Q: What does r2SCAN-D4//ωB97X-D3(BJ) give for the gas-phase dissociative electron attachment e⁻ + AlMe2(NCO) → AlMe(NCO) + CH3⁻ (remark: not checked against measurements)?
A: The thermochemical threshold energy at 0 K is 3.42 eV.

Task: estimate the ωB97M-V//ωB97X-D3(BJ) result for the gas-phase electron-impact dissociative ionization e + Ni(C$_{2}$H$_{4}$)(CO) → Ni(C$_{2}$H$_{4}$)⁺ + CO + 2e (remark: not checked against measurements; unsure, as CCSD(T) disagrees).
Answer: thermochemical threshold energy at 0 K 8.22 eV

Task: estimate the PBE0-D3(BJ)//ωB97X-D3(BJ) result for the polar dissociation of an isolated S(O)H$_{2}$ molecule to S(O)H⁺ and H⁻ by electron impact (remark: not checked against measurements).
Answer: thermochemical threshold energy at 0 K 11.93 eV

Q: What does CCSD(T)//ωB97X-D3(BJ) give for the gas-phase dissociative ionization e⁻ + AlH2(OtBu) → AlH(OtBu)⁺ (rearranged) + H + 2 e⁻ (remark: not checked against measurements)?
A: The thermochemical threshold energy at 0 K is 10.21 eV.

Q: What does r2SCAN-D4//ωB97X-D3(BJ) give for the gas-phase dissociative ionization e⁻ + AlMe(hfac) → AlMe + hfac⁺ (rearranged) + 2 e⁻ (hfac: hexafluoroacetylacetonato) (remark: not checked against measurements)?
A: The thermochemical threshold energy at 0 K is 15.56 eV.

Q: What does ωB97M-V//ωB97X-D3(BJ) give for the ionizing collision of an electron with a free V(O)H$_{3}$ molecule producing V(O)H$_{2}$ + H⁺ + 2e (remark: not checked against measurements; unsure, as CCSD(T) disagrees)?
A: The thermochemical threshold energy at 0 K is 15.48 eV.

Task: estimate the r2SCAN-D4//ωB97X-D3(BJ) result for the ionizing collision of an electron with a free SO$_{2}$Cl molecule producing SOCl + O⁺ + 2e (remark: not checked against measurements).
Answer: thermochemical threshold energy at 0 K 17.53 eV

Task: estimate the CCSD(T)//ωB97X-D3(BJ) result for the CBr + F⁻ channel of DEA to gaseous CFBr (remark: not checked against measurements).
Answer: thermochemical threshold energy at 0 K 1.59 eV

Q: What does ωB97M-V//ωB97X-D3(BJ) give for dissociative ionization of gaseous FeCl by electron impact to give Fe + Cl⁺ + 2 e⁻ (remark: not checked against measurements; a ground state's spin is unsure)?
A: The thermochemical threshold energy at 0 K is 16.32 eV.

Task: estimate the r2SCAN-D4//ωB97X-D3(BJ) result for the gas-phase dissociative ionization e⁻ + GaMe2(NH3) → GaMe(NH3) + CH3⁺ + 2 e⁻ (remark: not checked against measurements).
Answer: thermochemical threshold energy at 0 K 11.82 eV

Q: What does ωB97M-V//ωB97X-D3(BJ) give for the gas-phase dissociative ionization e⁻ + La(OMe) → La⁺ + OCH3 + 2 e⁻ (remark: not checked against measurements; an atom's spin-orbit lowering may be too small)?
A: The thermochemical threshold energy at 0 K is 10.41 eV.

Q: What does B2GP-PLYP-D3(BJ)//ωB97X-D3(BJ) give for the gas-phase dissociative ionization e⁻ + SnMe3(OPh) → SnMe3⁺ + OPh + 2 e⁻ (remark: not checked against measurements; spin-contaminated)?
A: The thermochemical threshold energy at 0 K is 9.46 eV.

Q: What does B2GP-PLYP-D3(BJ)//ωB97X-D3(BJ) give for the gas-phase dissociative ionization e⁻ + AcOnBu → CH3C(O)OCH2 + nPr⁺ (rearranged) + 2 e⁻ (parent molecule: butyl acetate) (remark: this method's mean absolute error is over its lab check's limit; a structure keeps a stray imaginary mode)?
A: The thermochemical threshold energy at 0 K is 10.85 eV.

Task: estimate the CCSD(T)//ωB97X-D3(BJ) result for the ionizing collision of an electron with a free BH$_{2}$(OH) molecule producing BH(OH) + H⁺ + 2e (remark: not checked against measurements).
Answer: thermochemical threshold energy at 0 K 18.03 eV

Q: What does r2SCAN-D4//ωB97X-D3(BJ) give for the gas-phase electron-impact dissociative ionization e + Mo(C$_{6}$H$_{6}$)(CO)$_{3}$ → Mo(C$_{6}$H$_{6}$)(CO)$_{2}$⁺ + CO + 2e (remark: not checked against measurements)?
A: The thermochemical threshold energy at 0 K is 9.43 eV.

Task: estimate the B2GP-PLYP-D3(BJ)//ωB97X-D3(BJ) result for the gas-phase dissociative electron attachment e⁻ + BBr3(SMe2) → BBr3⁻ + Me2S (remark: not checked against measurements).
Answer: thermochemical threshold energy at 0 K 0.02 eV

Q: What does PBE0-D3(BJ)//ωB97X-D3(BJ) give for the gas-phase ion-pair formation e⁻ + Se(SiMe3)F → SeF⁻ + SiMe3⁺ + e⁻ (remark: not checked against measurements)?
A: The thermochemical threshold energy at 0 K is 7.36 eV.

Task: estimate the PBE0-D3(BJ)//ωB97X-D3(BJ) result for the gas-phase dissociative ionization e⁻ + SeH(NHMe) → Se(NHMe) + H⁺ + 2 e⁻ (remark: not checked against measurements).
Answer: thermochemical threshold energy at 0 K 16.29 eV

Task: estimate the r2SCAN-D4//ωB97X-D3(BJ) result for the gas-phase dissociative electron attachment e⁻ + AlCl2(SH) → AlCl2⁻ + SH (remark: not checked against measurements).
Answer: thermochemical threshold energy at 0 K 1.76 eV

Task: estimate the CCSD(T)//ωB97X-D3(BJ) result for the AsF + O⁻ channel of DEA to gaseous AsOF (remark: not checked against measurements).
Answer: thermochemical threshold energy at 0 K 4.18 eV

Q: What does r2SCAN-D4//ωB97X-D3(BJ) give for the gas-phase dissociative ionization e⁻ + Ru(C4H6)(CO) → Ru(CO) + 1,3-C4H6⁺ + 2 e⁻ (ligand: butadiene) (remark: not checked against measurements)?
A: The thermochemical threshold energy at 0 K is 11.30 eV.

Task: estimate the B2GP-PLYP-D3(BJ)//ωB97X-D3(BJ) result for the gas-phase dissociative ionization e⁻ + HfCp(OH) → Hf(OH) + Cp⁺ + 2 e⁻ (remark: not checked against measurements).
Answer: thermochemical threshold energy at 0 K 12.61 eV

Task: estimate the B2GP-PLYP-D3(BJ)//ωB97X-D3(BJ) result for the gas-phase ion-pair formation e⁻ + Ni(CO)2(SMe2) → Ni(CO)2⁻ + Me2S⁺ + e⁻ (remark: not checked against measurements; the double hybrid and the other functionals disagree; spin-contaminated).
Answer: thermochemical threshold energy at 0 K 11.30 eV

Q: What does B2GP-PLYP-D3(BJ)//ωB97X-D3(BJ) give for the gas-phase dissociative electron attachment e⁻ + Te(NH2)(NEtMe) → Te(NH2)⁻ + NEtMe (remark: not checked against measurements)?
A: The thermochemical threshold energy at 0 K is 0.34 eV.

Task: estimate the r2SCAN-D4//ωB97X-D3(BJ) result for the gas-phase dissociative ionization e⁻ + AlMe(nPr) → Al(nPr) + CH3⁺ + 2 e⁻ (remark: not checked against measurements).
Answer: thermochemical threshold energy at 0 K 12.20 eV

Task: estimate the PBE0-D3(BJ)//ωB97X-D3(BJ) result for the gas-phase ion-pair formation e⁻ + ReMe4 → ReMe3⁺ + CH3⁻ + e⁻ (remark: not checked against measurements).
Answer: thermochemical threshold energy at 0 K 9.15 eV

Task: estimate the ωB97M-V//ωB97X-D3(BJ) result for the gas-phase dissociative ionization e⁻ + TaF5(AsH3) → TaF4(AsH3)⁺ + F + 2 e⁻ (remark: not checked against measurements).
Answer: thermochemical threshold energy at 0 K 12.82 eV

Task: estimate the ωB97M-V//ωB97X-D3(BJ) result for the gas-phase dissociative ionization e⁻ + Ni(CO)3(CNMe) → Ni(CO)3⁺ + CNMe + 2 e⁻ (CNMe: methyl isocyanide) (remark: not checked against measurements; far from the other functionals; the double hybrid and the other functionals disagree).
Answer: thermochemical threshold energy at 0 K 8.67 eV

Task: estimate the PBE0-D3(BJ)//ωB97X-D3(BJ) result for the gas-phase dissociative electron attachment e⁻ + Si(NMe2)(OMe)3 → Si(OMe)3 + NMe2⁻ (remark: not checked against measurements).
Answer: thermochemical threshold energy at 0 K 3.76 eV

Q: What does PBE0-D3(BJ)//ωB97X-D3(BJ) give for the gas-phase ion-pair formation e⁻ + ZrCpCl → ZrCl⁺ + Cp⁻ + e⁻ (remark: not checked against measurements)?
A: The thermochemical threshold energy at 0 K is 9.80 eV.

Task: estimate the r2SCAN-D4//ωB97X-D3(BJ) result for electron-impact cracking of CF$_{3}$CH=CHF gas to F⁺ + CF$_{3}$CHCH + 2e⁻ (parent molecule: (E)-1,3,3,3-tetrafluoropropene).
Answer: thermochemical threshold energy at 0 K 22.73 eV

Q: What does CCSD(T)//ωB97X-D3(BJ) give for the gas-phase dissociative electron attachment e⁻ + In(allyl)Me → InMe + allyl⁻ (remark: not checked against measurements)?
A: The thermochemical threshold energy at 0 K is 0.03 eV.